ordered Mg₀.₂₅Zn₀.₇₅Se in P3m1, using the MgZn₃S₄ cell parameters
functional: PBEsol
theoretical lowest direct band-gap energy E_dir: 1.993 eV

C₄H₉Cl₂F₃O₃PTeSb in P2₁/c
functional: HSE06+D3(BJ)
theoretical lowest direct band-gap energy E_dir: 3.733 eV
hole effective mass (harmonic mean over directions): 3.046 m_0
Hill-averaged shear modulus G_H: 5.89 GPa
polycrystalline Young's modulus (Hill): 15.33 GPa
polycrystalline Poisson's ratio ν (Hill average): 0.301

SO2 in Aea2, +2% uniaxial strain along [010], other dimensions held
functional: evGW0@r2SCAN
theoretical lowest direct band-gap energy E_dir: 8.250 eV

AlBrI₂ in P1̄, P = 4 GPa
functional: HSE06+D3
theoretical lowest direct band-gap energy E_dir: 3.645 eV

ruthenium tetroxide in C2/c, P = 6 GPa
functional: SCAN
theoretical lowest direct band-gap energy E_dir: 2.383 eV

SrBi₂O₄ in C2/m, -2% (100) biaxial strain
functional: HSE06+D3
theoretical lowest direct band-gap energy E_dir: 4.033 eV
elastic strain energy: 4.925 meV atom⁻¹
average of the two in-plane principal stresses (tension taken as positive): -1.744 GPa

Cs₃TaSe₄ in I4̄2m, P = 1.5 GPa
functional: HSE06
theoretical lowest direct band-gap energy E_dir: 3.093 eV
hole effective mass (harmonic mean over directions): 1.770 m_0

C₂H₂N₄O₁₂ in P2₁/c, +2.4% (010) biaxial strain
functional: DD-RSH-CAM
theoretical lowest direct band-gap energy E_dir: 9.562 eV